| Formula | Case | Functional | Remark | Isotropic ³¹P hyperfine coupling a [MHz] | Axial ³¹P hyperfine coupling b (A∥ = a + 2b) [MHz] |
|---|---|---|---|---|---|
| zincblende gallium phosphide | gallium–phosphorus divacancy, charge +1, spin 1/2, about Cs symmetry, nucleus: P with 4 Ga at 2.36 to 2.38 Å, 3.84 Å from the atom with the most spin | HSE06 hybrid DFT | the isotropic part lacks core polarization | 31.9 | 16.0 |